Simulation summary

[HSE] GeHfO₃(112̄0) slab in R3m, #160, 11.5 Å thick layer: calculated bandgap energy = 3.9 eV
[r²SCAN] CaCu₂S₂(112̄0) slab in P3̄m1, #164, 7.7 Å thick layer: calculated smallest direct gap = 1.574 eV
[MACE-MPA-0 (machine-learned potential)] strontium indium oxide in Fd3̄m, #227: polycrystalline longitudinal sound velocity = 5.140 km s⁻¹, transverse acoustic velocity vT in polycrystalline form = 2.320 km s⁻¹, Debye temperature from elastic wave velocities = 310.7 K
[PET-OMat-S (machine-learned potential)] ScNbP in Pnma, (010) surface, 10.6 Å film: γ_surf = 1.9 J/m2
[r2SCAN+D3(BJ)-ATM] InGa4PAs4 in R3m, (11-20) surface, 6.0 Å film (remark: doubtful: it includes the strain energy of another functional's geometry): γ_surf = 0.8 J/m2
[BEEF-vdW] KN₂O₂SF₅ in P2₁/m, #11, selenium dopant on a sulfur site (SeS), 1 out of 4 (remark: doubtful: it includes the strain energy of another functional's geometry): energy of substitution = 0.3 eV
[HSE] CaIrO3-type sodium trifluorozincate, neutral antisite zinc on the sodium sublattice (ZnNa), 30-atom host supercell, chemical potentials taken from the elemental phases (remark: doubtful: it includes the strain energy of another functional's geometry): formation energy = 4.2 eV
[TM] linzhiite (iron disilicide), (001) slab, 10.2 Å thick layer: density of states N(E) averaged over approximately EF ± 0.2 eV = 0.483 states/eV per atom